First-principles data

Compound, Case, Theory, Remark, Result
"aminated monoclinic HfO2(001), with 3.8 bridging NH2 and 3.8 bridging OH per nm²", "band of the N-H stretch of NH bonded to two Hf and Mo (one mode per cell) at the reacting site after the step N-H* + MoO2Cl2 → N-MoO2Cl* + HCl, 1.1 nm² cell", DFT-PBEsol, such values missed their lab check in r2SCAN+rVV10; the product may have lower forms, ω_harm 3401 cm^-1
O migration at W(110) (toward the bulk), "initial state: most stable surface site, final state: most stable subsurface site down to 2.15 Å, moving atom: the most weakly adsorbed of 6 O per cell (10.5 nm⁻²), others remain adsorbed", rev-vdW-DF2, not checked against measurements; the saddle leads to a state with another adatom moved, "E_a (overall, without ZPE) 3.76 eV"
atomic S on the stepped Mo(321) surface, "1.8 S atoms/nm², most stable site", rev-vdW-DF2, -, largest atomic displacement in the host lattice 0.08 Å; host-lattice strain energy 0.11 eV
Cl_Co substitutional defect at the Σ5 (310)/[001] symmetric tilt GB in fluorite CoSi2, solute concentration per unit boundary area: 1.12 nm⁻², RPBE, not checked against measurements; a lower structure may exist, E_seg at the most stable site vs. the same site type in bulk CoSi2 (negative if bound) -0.43 eV
α-AlF3(01-12) at its sixfold-coordinated site, "reaction Al(NH2)* + 2 F* → Al vacancy + AlF2(NH2)(g) at a top Al atom (originally bonded to 6 F), 1.92 nm² surface cell", r2SCAN+rVV10, not checked against measurements, etch product desorption energy 6.12 eV
"gas-phase allyl/hydride exchange between CpMo(CO)2(C3H5) and AlH(CH3)2, forming CpMo(CO)2H and Al(CH2CHCH2)(CH3)2", -, r2SCAN-D4//ωB97X-D3(BJ), not checked against measurements, enthalpy change of the reaction at 298 K 127.6 kJ/mol
bond cleavage in HCHO* yielding CH2* and O* on the (0001) facet of Ru after preadsorption of 1.9 C5H4Et per nm², surface cell area 1.59 nm², harmonic transition-state theory on rev-vdW-DF2, this method missed its lab check on clean surfaces' barriers, log10 k_f(200 °C) in s⁻¹ 2.7; log10 k_f(300 °C) in s⁻¹ 4.6; log10 k_f(400 °C) in s⁻¹ 5.9
amorphous InZnO_x (In/Zn = 1/5), "O atom (neighbours Zn at 1.91 Å (which has 4 O), Zn at 1.92 Å (4 O), Zn at 1.95 Å (3 O), Zn at 2.01 Å (4 O); 2.63 Å from the defect) at an O vacancy holding one H (charge +1; as H on metal; the missing O was bonded to 4 Zn; nearest metals Zn at 1.9 Å, Zn at 2.0 Å, Zn at 2.0 Å, Zn at 2.6 Å and In at 3.0 Å)", LAK on r2SCAN geometries, such values missed their lab check; a learned potential made the glass, ¹⁷O quadrupolar coupling constant C_Q 1.17 MHz; η_Q 0.43